DFT results

formula	system	method	remark	net growth per cycle (GPC) of Pt at 300 °C [atoms/nm²]	net growth per cycle (GPC) of Si at 300 °C [atoms/nm²]
thermal ALD of PtSi on Si-terminated PtSi(011) (b < a < c setting) using Pt(CH3)2(CO)2 followed by SiH2Cl2	doses: 10 Pa for 2 s then 100 Pa for 10 s, with 5 s purges	a mean-field microkinetic model on RPBE//rev-vdW-DF2 (worse than guessing on published processes)	this model missed its lab check; growth from the precursor alone may be false; the model has no sink for the precursor's carbon, so any that stays limits growth; saturation is unsure, as dense layers rebuild the surface; no growth of PtSi, with solid C favoured; that may be false, as this functional puts deposition too far uphill; not yet steady	0.058	0.014